At the r²SCAN level, La2MnPt6B (R-3m) shows a plasma energy ħω_p of 2.69 eV, a r.m.s. Fermi speed of 3.65 ×10⁵ m/s, a resistivity–mean free path product (ρλ) of 27.7 ×10⁻¹⁶ Ω m², a lowest plasma frequency ωp of 1.81 eV, a largest intraband plasma frequency of 3.03 eV and a ρλ product along the best axis of 22.9 ×10⁻¹⁶ Ω m².

According to r²SCAN, V3Cr (R-3m) has a plasma energy ħω_p of 4.42 eV, a r.m.s. Fermi speed of 3.46 ×10⁵ m/s, a resistivity–mean free path product (ρλ) of 9.51 ×10⁻¹⁶ Ω m², a lowest plasma frequency ωp of 4.13 eV, a largest intraband plasma frequency of 4.94 eV and a ρλ product along the best axis of 7.88 ×10⁻¹⁶ Ω m².

According to r²SCAN+rVV10, Bi1 In1 La4 N1 (Cmcm, no. 63) has a plasma energy ħω_p of 1.77 eV, a r.m.s. Fermi speed of 2.23 ×10⁵ m/s, a resistivity–mean free path product (ρλ) of 39.3 ×10⁻¹⁶ Ω m², a lowest plasma frequency ωp of 1.56 eV, a largest intraband plasma frequency of 2.10 eV and a ρλ product along the best axis of 28.6 ×10⁻¹⁶ Ω m².

According to r²SCAN, Co1 La2 N1 P1 (P21/m, no. 11) has a plasma energy ħω_p of 1.77 eV, a r.m.s. Fermi speed of 2.59 ×10⁵ m/s, a resistivity–mean free path product (ρλ) of 43.5 ×10⁻¹⁶ Ω m², a lowest plasma frequency ωp of 1.04 eV, a largest intraband plasma frequency of 2.64 eV and a ρλ product along the best axis of 20.7 ×10⁻¹⁶ Ω m².

At the r²SCAN level, Nb3V5 (Cmmm) shows a plasma energy ħω_p of 4.59 eV, a r.m.s. Fermi speed of 3.19 ×10⁵ m/s, a resistivity–mean free path product (ρλ) of 8.39 ×10⁻¹⁶ Ω m², a lowest plasma frequency ωp of 3.29 eV, a largest intraband plasma frequency of 5.60 eV and a ρλ product along the best axis of 5.79 ×10⁻¹⁶ Ω m².

At the r²SCAN level, LaAl12 (I4/mmm) shows a plasma energy ħω_p of 6.38 eV, a r.m.s. Fermi speed of 8.04 ×10⁵ m/s, a resistivity–mean free path product (ρλ) of 10.6 ×10⁻¹⁶ Ω m², a lowest plasma frequency ωp of 6.29 eV, a largest intraband plasma frequency of 6.56 eV and a ρλ product along the best axis of 10.1 ×10⁻¹⁶ Ω m².

At the r²SCAN level, Cr1 Pt8 Rh2 (C2/m, no. 12) shows a plasma energy ħω_p of 4.88 eV, a r.m.s. Fermi speed of 3.36 ×10⁵ m/s, a resistivity–mean free path product (ρλ) of 7.87 ×10⁻¹⁶ Ω m², a lowest plasma frequency ωp of 4.54 eV, a largest intraband plasma frequency of 5.24 eV and a ρλ product along the best axis of 6.95 ×10⁻¹⁶ Ω m².

According to r²SCAN, Au5 Ca4 Y1 (P4/mmm, no. 123) has a plasma energy ħω_p of 5.74 eV, a r.m.s. Fermi speed of 6.63 ×10⁵ m/s, a resistivity–mean free path product (ρλ) of 10.9 ×10⁻¹⁶ Ω m², a lowest plasma frequency ωp of 5.26 eV, a largest intraband plasma frequency of 5.97 eV and a ρλ product along the best axis of 10.0 ×10⁻¹⁶ Ω m².

At the r²SCAN level, Cr1 Ni6 Zn1 (P4/mmm, no. 123) shows a plasma energy ħω_p of 3.40 eV, a r.m.s. Fermi speed of 2.24 ×10⁵ m/s, a resistivity–mean free path product (ρλ) of 13.0 ×10⁻¹⁶ Ω m², a lowest plasma frequency ωp of 2.62 eV, a largest intraband plasma frequency of 3.72 eV and a ρλ product along the best axis of 10.7 ×10⁻¹⁶ Ω m².

At the r²SCAN level, Ge1 Hf2 Ir5 (Pbam, no. 55) shows a plasma energy ħω_p of 2.49 eV, a r.m.s. Fermi speed of 3.37 ×10⁵ m/s, a resistivity–mean free path product (ρλ) of 29.1 ×10⁻¹⁶ Ω m², a lowest plasma frequency ωp of 1.81 eV, a largest intraband plasma frequency of 2.98 eV and a ρλ product along the best axis of 20.1 ×10⁻¹⁶ Ω m².

According to r²SCAN+rVV10, Mn3 Se8 V1 (R-3m, no. 166) has a plasma energy ħω_p of 1.48 eV, a r.m.s. Fermi speed of 2.51 ×10⁵ m/s, a resistivity–mean free path product (ρλ) of 64.7 ×10⁻¹⁶ Ω m², a lowest plasma frequency ωp of 1.21 eV, a largest intraband plasma frequency of 1.59 eV and a ρλ product along the best axis of 54.3 ×10⁻¹⁶ Ω m².

At the r²SCAN level, Ni2InGa5 (Immm) shows a plasma energy ħω_p of 5.74 eV, a r.m.s. Fermi speed of 7.84 ×10⁵ m/s, a resistivity–mean free path product (ρλ) of 12.4 ×10⁻¹⁶ Ω m², a lowest plasma frequency ωp of 4.31 eV, a largest intraband plasma frequency of 6.57 eV and a ρλ product along the best axis of 9.66 ×10⁻¹⁶ Ω m².

At the r²SCAN+rVV10 level, Ge1 S1 Sb1 (C2/m, no. 12) shows a plasma energy ħω_p of 3.70 eV, a r.m.s. Fermi speed of 8.91 ×10⁵ m/s, a resistivity–mean free path product (ρλ) of 36.1 ×10⁻¹⁶ Ω m², a lowest plasma frequency ωp of 1.05 eV, a largest intraband plasma frequency of 6.02 eV and a ρλ product along the best axis of 15.4 ×10⁻¹⁶ Ω m².

According to r²SCAN, Ge6 N1 V10 (P-31m, no. 162) has a plasma energy ħω_p of 1.41 eV, a r.m.s. Fermi speed of 1.20 ×10⁵ m/s, a resistivity–mean free path product (ρλ) of 33.1 ×10⁻¹⁶ Ω m², a lowest plasma frequency ωp of 1.31 eV, a largest intraband plasma frequency of 1.59 eV and a ρλ product along the best axis of 25.4 ×10⁻¹⁶ Ω m².

According to r²SCAN, Fe3 Mn1 P2 (Pm, no. 6) has a plasma energy ħω_p of 2.71 eV, a r.m.s. Fermi speed of 2.67 ×10⁵ m/s, a resistivity–mean free path product (ρλ) of 20.8 ×10⁻¹⁶ Ω m², a lowest plasma frequency ωp of 2.68 eV, a largest intraband plasma frequency of 2.74 eV and a ρλ product along the best axis of 15.8 ×10⁻¹⁶ Ω m².

At the r²SCAN+rVV10 level, Cr2SnTe4 (Fd-3m) shows a plasma energy ħω_p of 2.28 eV, a r.m.s. Fermi speed of 3.18 ×10⁵ m/s, a resistivity–mean free path product (ρλ) of 31.7 ×10⁻¹⁶ Ω m² and a transport spin polarisation of 18 %.

At the r²SCAN level, Y12Ni6Sn (Im-3) shows a plasma energy ħω_p of 1.75 eV, a r.m.s. Fermi speed of 1.83 ×10⁵ m/s, a resistivity–mean free path product (ρλ) of 32.3 ×10⁻¹⁶ Ω m² and a transport spin polarisation of 1 %.

According to r²SCAN, B2 Te1 Zr5 (I4/mcm, no. 140) has a plasma energy ħω_p of 2.60 eV, a r.m.s. Fermi speed of 2.49 ×10⁵ m/s, a resistivity–mean free path product (ρλ) of 19.6 ×10⁻¹⁶ Ω m², a lowest plasma frequency ωp of 2.49 eV, a largest intraband plasma frequency of 2.81 eV and a ρλ product along the best axis of 16.8 ×10⁻¹⁶ Ω m².

At the r²SCAN level, Al3 Ba1 Ru1 (Pm-3m, no. 221) shows a plasma energy ħω_p of 3.04 eV, a r.m.s. Fermi speed of 4.63 ×10⁵ m/s and a resistivity–mean free path product (ρλ) of 25.5 ×10⁻¹⁶ Ω m².

According to r²SCAN, C3 Mo2 Sc4 Si3 (C2/c, no. 15) has a plasma energy ħω_p of 2.03 eV, a r.m.s. Fermi speed of 2.96 ×10⁵ m/s, a resistivity–mean free path product (ρλ) of 39.5 ×10⁻¹⁶ Ω m², a lowest plasma frequency ωp of 1.64 eV, a largest intraband plasma frequency of 2.39 eV and a ρλ product along the best axis of 32.4 ×10⁻¹⁶ Ω m².

At the r²SCAN level, Hf6 Ir5 Mn1 (Immm, no. 71) shows a plasma energy ħω_p of 3.31 eV, a r.m.s. Fermi speed of 3.27 ×10⁵ m/s, a resistivity–mean free path product (ρλ) of 16.2 ×10⁻¹⁶ Ω m², a lowest plasma frequency ωp of 3.19 eV, a largest intraband plasma frequency of 3.51 eV and a ρλ product along the best axis of 14.8 ×10⁻¹⁶ Ω m².

At the r²SCAN level, Zr2Ni14Si3 (R-3m) shows a plasma energy ħω_p of 2.63 eV, a r.m.s. Fermi speed of 2.00 ×10⁵ m/s, a resistivity–mean free path product (ρλ) of 15.9 ×10⁻¹⁶ Ω m², a lowest plasma frequency ωp of 2.44 eV, a largest intraband plasma frequency of 2.73 eV and a ρλ product along the best axis of 15.1 ×10⁻¹⁶ Ω m².

According to r²SCAN, Ni9 Sb1 Zn2 (P4/mmm, no. 123) has a plasma energy ħω_p of 2.75 eV, a r.m.s. Fermi speed of 2.42 ×10⁵ m/s, a resistivity–mean free path product (ρλ) of 18.0 ×10⁻¹⁶ Ω m², a lowest plasma frequency ωp of 1.98 eV, a largest intraband plasma frequency of 3.06 eV and a ρλ product along the best axis of 14.6 ×10⁻¹⁶ Ω m².

At the r²SCAN level, Au1 Ba2 Ge3 Mg4 (P-4m2, no. 115) shows a plasma energy ħω_p of 3.44 eV, a r.m.s. Fermi speed of 6.91 ×10⁵ m/s, a resistivity–mean free path product (ρλ) of 34.0 ×10⁻¹⁶ Ω m², a lowest plasma frequency ωp of 1.17 eV, a largest intraband plasma frequency of 4.13 eV and a ρλ product along the best axis of 24.0 ×10⁻¹⁶ Ω m².

According to r²SCAN, N1 Pd1 Ti3 (Imma, no. 74) has a plasma energy ħω_p of 2.39 eV, a r.m.s. Fermi speed of 2.33 ×10⁵ m/s, a resistivity–mean free path product (ρλ) of 21.7 ×10⁻¹⁶ Ω m², a lowest plasma frequency ωp of 1.92 eV, a largest intraband plasma frequency of 2.81 eV and a ρλ product along the best axis of 16.1 ×10⁻¹⁶ Ω m².

According to r²SCAN+rVV10, As2 Ge1 La6 S3 (C2/m, no. 12) has a plasma energy ħω_p of 3.47 eV, a r.m.s. Fermi speed of 6.34 ×10⁵ m/s, a resistivity–mean free path product (ρλ) of 27.0 ×10⁻¹⁶ Ω m², a lowest plasma frequency ωp of 3.34 eV, a largest intraband plasma frequency of 3.56 eV and a ρλ product along the best axis of 26.4 ×10⁻¹⁶ Ω m².

At the r²SCAN+U level, Cr1 F4 In2 (I4/mmm, no. 139) shows a plasma energy ħω_p of 2.17 eV, a r.m.s. Fermi speed of 4.01 ×10⁵ m/s, a resistivity–mean free path product (ρλ) of 43.2 ×10⁻¹⁶ Ω m², a lowest plasma frequency ωp of 1.90 eV, a largest intraband plasma frequency of 2.29 eV and a ρλ product along the best axis of 38.3 ×10⁻¹⁶ Ω m².

According to r²SCAN, Cu1 In1 Sn1 (C2/m, no. 12) has a plasma energy ħω_p of 6.68 eV, a r.m.s. Fermi speed of 9.99 ×10⁵ m/s, a resistivity–mean free path product (ρλ) of 11.9 ×10⁻¹⁶ Ω m², a lowest plasma frequency ωp of 6.08 eV, a largest intraband plasma frequency of 7.15 eV and a ρλ product along the best axis of 10.8 ×10⁻¹⁶ Ω m².

According to r²SCAN, Ba2 Ca6 Pt1 (Fm-3m, no. 225) has a plasma energy ħω_p of 2.36 eV, a r.m.s. Fermi speed of 3.69 ×10⁵ m/s, a resistivity–mean free path product (ρλ) of 33.9 ×10⁻¹⁶ Ω m² and a transport spin polarisation of -9 %.

According to r²SCAN, HfRh5Al4 (P4/mmm) has a plasma energy ħω_p of 4.28 eV, a r.m.s. Fermi speed of 6.58 ×10⁵ m/s, a resistivity–mean free path product (ρλ) of 19.7 ×10⁻¹⁶ Ω m², a lowest plasma frequency ωp of 4.24 eV, a largest intraband plasma frequency of 4.29 eV and a ρλ product along the best axis of 18.9 ×10⁻¹⁶ Ω m².

According to r²SCAN, In2 Zr1 (Pnma, no. 62) has a plasma energy ħω_p of 3.97 eV, a r.m.s. Fermi speed of 6.08 ×10⁵ m/s, a resistivity–mean free path product (ρλ) of 20.9 ×10⁻¹⁶ Ω m², a lowest plasma frequency ωp of 3.61 eV, a largest intraband plasma frequency of 4.34 eV and a ρλ product along the best axis of 15.3 ×10⁻¹⁶ Ω m².

At the r²SCAN level, Fe4RhPd4 (I4/mmm) shows a plasma energy ħω_p of 5.54 eV, a r.m.s. Fermi speed of 5.97 ×10⁵ m/s, a resistivity–mean free path product (ρλ) of 12.8 ×10⁻¹⁶ Ω m², a lowest plasma frequency ωp of 5.28 eV, a largest intraband plasma frequency of 5.67 eV and a ρλ product along the best axis of 12.6 ×10⁻¹⁶ Ω m².